diamond-cubic germanium (space group Fd-3m), S(Ge) center, net charge +2 e | GGA-PBEsol (remark: from a small supercell, whose images affect the defect strongly; the host's gap nearly or wholly closes in this functional; the force constants are rough; sensitive to a small gap between the defect's levels) | k_stretch(S–Ge) for the 4 nearest Ge atoms: 1.3 eV/Å²
SiO2 on Si(001) (model 3), O atom (bonded to 2 Si at 1.62 to 1.64 Å with an angle of 144°; 4.1 Å from the defect's centre; 0.6 Å into the amorphous SiO2 from the interface) at a Si vacancy with added H (charge 0; spin moment 1 μB; 3.0 Å into the Si from the interface) in a stack | PBEsol ΔSCF on HSE06 geometries (remark: atoms' shifts narrowly missed their lab check; one small model of the interface; atoms move off their sites) | initial-state O 1s CLS vs. the mean line of the defect-free a-SiO2 interior: 0.13 eV | final-state contribution to the O 1s core-level shift relative to the mean line inside defect-free amorphous SiO2: -0.96 eV